Simulation summary

When ReCr5 in Cmmm is calculated with SevenNet-l3i5 (machine-learned potential), the mean atomic volume is 12 Å³/atom.
When FeRh2Al in P4/mmm is calculated with PBEsol, the mean atomic volume is 13 Å³/atom.